First-principles data

HSE06 hybrid DFT predicts that a vacancy of Si next to interstitial H in diamond cubic Si [Fd-3m] (charge -1, spin 1, about C3v symmetry, nucleus: Si with 3 Si at 2.34 to 2.37 Å, with the most spin, mean of 3 alike) (remark: the ground state is unsure; the isotropic part lacks core polarization) has a ²⁹Si principal hyperfine coupling constant (smallest in magnitude) of -208 MHz, a ²⁹Si principal hyperfine coupling constant (intermediate in magnitude) of -209 MHz and a ²⁹Si A-tensor eigenvalue of greatest magnitude of -264 MHz.

HSE06 hybrid DFT gives the F_O-F_O associate in alpha-quartz silica (charge -1, spin 1/2, about C1 symmetry, nucleus: Si with 3 O at 1.65 to 1.68 Å and 1 Si at 2.35 Å, 2.35 Å from the atom with the most spin) (remark: this charge is never the stable one; the isotropic part lacks core polarization) a ²⁹Si principal hyperfine coupling constant (smallest in magnitude) of -497 MHz, a ²⁹Si principal hyperfine coupling constant (intermediate in magnitude) of -509 MHz and a ²⁹Si A-tensor eigenvalue of greatest magnitude of -577 MHz.

HSE06 hybrid DFT gives the Si_N-O_i associate in β-silicon nitride (charge 0, spin 1/2, on the N site with 3 Si at a mean 1.74 Å, about C1 symmetry, nucleus: Si with 4 N at 1.71 to 1.74 Å, 3.44 Å from the atom with the most spin) (remark: this charge is never the stable one; the isotropic part lacks core polarization) a ²⁹Si principal hyperfine coupling constant (smallest in magnitude) of -5.03 MHz, a ²⁹Si principal hyperfine coupling constant (intermediate in magnitude) of -5.27 MHz and a ²⁹Si A-tensor eigenvalue of greatest magnitude of -6.35 MHz.

HSE06 hybrid DFT gives B on Ge's site next to a vacancy of Si in zinc-blende SiGe [F-43m] (an ordered alloy, charge 0, spin 1/2, about Cs symmetry, nucleus: Si with 4 Ge at 2.40 to 2.41 Å, 6.06 Å from the atom with the most spin) (remark: the isotropic part lacks core polarization) a ²⁹Si principal hyperfine coupling constant (smallest in magnitude) of -10.3 MHz, a ²⁹Si principal hyperfine coupling constant (intermediate in magnitude) of -10.9 MHz and a ²⁹Si A-tensor eigenvalue of greatest magnitude of -16.0 MHz.

HSE06 hybrid DFT gives interstitial N in 4H-SiC [P63mc] (4H polytype, charge 0, spin 1/2, about Cs symmetry, nucleus: Si with 4 C at 1.79 to 1.88 Å, 1.79 Å from the atom with the most spin, mean of 2 alike) (remark: the isotropic part lacks core polarization) a ²⁹Si principal hyperfine coupling constant (smallest in magnitude) of 34.1 MHz, a ²⁹Si principal hyperfine coupling constant (intermediate in magnitude) of 34.6 MHz and a ²⁹Si A-tensor eigenvalue of greatest magnitude of 37.2 MHz.

HSE06 hybrid DFT gives a V_O center in zircon-type ZrSiO4 (charge -1, spin 1/2, about Cs symmetry, nucleus: Si with 3 O at 1.68 to 1.69 Å, 3.25 Å from the atom with the most spin) (remark: the isotropic part lacks core polarization) a ²⁹Si principal hyperfine coupling constant (smallest in magnitude) of 45.9 MHz, a ²⁹Si principal hyperfine coupling constant (intermediate in magnitude) of 50.9 MHz and a ²⁹Si A-tensor eigenvalue of greatest magnitude of 54.6 MHz.

HSE06 hybrid DFT gives an O_N center in sinoite (disilicon dinitride oxide) (charge -2, spin 1/2, about C1 symmetry, nucleus: Si with 1 O at 1.71 Å and 2 N at 1.78 to 1.82 Å, 2.58 Å from the atom with the most spin) (remark: this charge is never the stable one; the isotropic part lacks core polarization) a ²⁹Si principal hyperfine coupling constant (smallest in magnitude) of 89.2 MHz, a ²⁹Si principal hyperfine coupling constant (intermediate in magnitude) of 134 MHz and a ²⁹Si A-tensor eigenvalue of greatest magnitude of 145 MHz.

HSE06 hybrid DFT predicts that a N_O center in hafnium silicate (HfSiO4) [I41/amd] (charge +2, spin 1/2, about C1 symmetry, nucleus: Si with 4 O at 1.60 to 1.77 Å, 2.57 Å from the atom with the most spin) (remark: a lower, rearranged state exists; the isotropic part lacks core polarization) has a ²⁹Si principal hyperfine coupling constant (smallest in magnitude) of -19.6 MHz, a ²⁹Si principal hyperfine coupling constant (intermediate in magnitude) of -20.6 MHz and a ²⁹Si A-tensor eigenvalue of greatest magnitude of -30.5 MHz.